Calculated properties

monoclinic GaAl2PSb2(010) surface (space group Cm), slab thickness = 8.4 Å
functional: PET-OMAD-S+D3(BJ) (machine-learned potential)
surface energy: 0.9 J/m²

trigonal ordered In0.5Ga0.5Te (space group P-3m1)
functional: DFT (LDA)
remark: doubtful: it includes the strain energy of another functional's geometry
formation energy: -0.3 eV per atom

CaPbSn2TeS3 (space group C2/m)
functional: DFT-HSE06
theoretical band gap: 0.2 eV

tetragonal Mn2Fe5Al (space group I4/mmm)
functional: MACE-MPA-0 (machine-learned potential)
formation energy: -0.1 eV per atom

triclinic V2O5 (space group P-1), Re atom occupying a vanadium lattice site (5-fold site), 1 of 8 replaced
functional: rVV10
net spin moment of the cell: 2 μB

tetragonal Y5Ir4In(110) surface (space group P4/mmm), slab thickness = 4.7 Å
functional: DFT-HSE06
remark: doubtful
density of states within about 0.2 eV of the Fermi level: 0.365 states/eV per atom

orthorhombic BaSr2FeO5(010) surface (space group Immm), slab thickness = 8.8 Å
functional: DFT-PBEsol
density of states within about 0.2 eV of the Fermi level: 0.190 states/eV per atom
spin polarisation near the Fermi level: -65.52 %
largest spin moment on one atom: 3.154 μB

Rb2CdCl2Br2 (space group I4/mmm), I substituting for Br, 1 in 10
functional: DFT-HSE06
theoretical widest gap near the Fermi level: 3.810 eV
theoretical gap between filled and empty levels: 3.810 eV

rhombohedral Sn2Ge2SeTe3 (space group R3m)
functional: DFT-HSE06
theoretical widest gap near the Fermi level: 0.524 eV
theoretical gap between filled and empty levels: 0.524 eV

rhombohedral Mg2Cd2S3Te(11-20) surface (space group R3m), slab thickness = 4.2 Å
functional: DFT-HSE06
theoretical band gap: 3.4 eV

monoclinic Sc6Pd5In (space group C2/m), neutral Pd vacancy defect (site 1 of 3), 24-site supercell
functional: DFT-HSE06
density of states within about 0.4 eV of the Fermi level: 0.525 states/eV per atom

Mg4ZnGa, (110) surface slab, thickness ~12 Å, Al replacing the outermost Ga atoms
functional: DFT-PBEsol
density of states within about 0.2 eV of the Fermi level: 0.477 states/eV per atom

monoclinic TiSn2S2Se4 (space group Cm)
functional: DFT (LDA)
theoretical gap between filled and empty levels: 0.000 eV

trigonal BaRuPtO6(11-20) surface (space group P312), slab thickness = 7.9 Å
functional: DFT-r2SCAN
ionization potential: 5.7 eV

tetragonal Ti4Fe(100) surface (space group I4/m), slab thickness = 14.1 Å
functional: OFR2
density of states within about 0.2 eV of the Fermi level: 1.172 states/eV per atom

η-Mn3N2(101) surface, slab thickness = 5.4 Å
functional: DFT-r2SCAN
remark: not the ground state; doubtful: the cell's symmetry or starting geometry may have kept it from a lower structure
mean distance to the nearest neighbour: 1.869 Å
distance between the film's outermost nuclei: 4.404 Å
shortest distance between two atoms: 1.779 Å

In4AlAs5 (space group Cm), neutral Li interstitial, 30-atom cell, from the pure elements
functional: DFT-r2SCAN
remark: doubtful: the cell, or its vacuum, may be too small for this result
formation energy: 0.0 eV

ilmenite-type MgGeO3 (space group R-3), W substituting for Mg, 1 in 8
functional: DFT-r2SCAN
remark: doubtful: the moment doesn't fit the electron count, so bands are partly filled on this k-mesh
reflectance at 589 nm: 5.723 %
refractive index at 589 nm: 1.624
extinction coefficient at 589 nm: 0.072
refractive index at 193 nm: 2.310
extinction coefficient at 193 nm: 0.384

orthorhombic Zr2Zn3Ga3 (space group Pmmm), Ge atom occupying a Ga lattice site (next to 2 Ga, 6 Zn and 4 Zr), 1 of 12 replaced
functional: DFT-r2SCAN
substitution energy: 0.3 eV

monoclinic HfTa2MoC4(010) surface (space group C2/m), slab thickness = 7.9 Å
functional: rMS-RPBEl
density of states within about 0.2 eV of the Fermi level: 0.463 states/eV per atom

monoclinic K2CdSbH(100) surface (space group P21/m), slab thickness = 14.1 Å
functional: DFT-PBEsol
electron affinity: 1.2 eV

LiCu2TaSe2S2 (space group P2)
functional: DFT-HSE06
volume: 25 Å³ per atom

monoclinic Y3Ta6ON11 (space group Cm), two solute atoms far from each other
functional: DFT (LDA)
density of states within about 0.4 eV of the Fermi level: 0.227 states/eV per atom

Ba2PdGa2, (001) film, about 11 Å thick (on the ordered crystal's own axes), with Cd for the outermost Ga
functional: MVS
remark: doubtful: the run may have ended in a false, metastable or unconverged electronic or spin state
work function: 2.7 eV